HSE run on monoclinic HfO2 (P2_1/c), Si incorporated on the Hf sublattice adjacent to a H interstitial (Si_Hf–H_i), charge 0, spin 1/2, about C1 symmetry, nucleus: O with 3 Hf at 2.10 to 2.18 Å, 2.55 Å from the atom with the most spin (remark: this charge is never the stable one) finished: ¹⁷O hyperfine coupling (Axx + Ayy + Azz)/3 = -24.1 MHz, axial component of the ¹⁷O hyperfine tensor, (A∥ − A_iso)/2 = -5.09 MHz, ¹⁷O quadrupole coupling constant = 0.97 MHz, η_EFG = 0.63, Voronoi atomic spin population ρ = 0.039 electrons, PAW-sphere s spin population of the atom = 0.003 electrons